Calculated properties

compound & system & method & remark & Ga 2p core-level shift (CLS) from the mean Ga binding energy in the pristine film [eV] \\
\hline
a-InGaZnO4 (cooling rate 3 K/ps) & Ga atom (neighbours O at 1.76, 1.79 and 1.81 Å; nearest metal Zn at 3.10 Å; 2.25 Å from the defect) at an O vacancy (charge +2; the missing O was bonded to 1 In and 2 Ga; nearest metals Ga at 2.2 Å, In at 2.5 Å, Ga at 2.7 Å, Ga at 3.2 Å and In at 3.7 Å) & LAK ΔSCF on r2SCAN geometries & not checked against measurements; a learned potential made the glass; includes a lasting rearrangement of the glass; without the cell's charged background, about 0.2 eV higher per unit of positive charge & 0.82 \\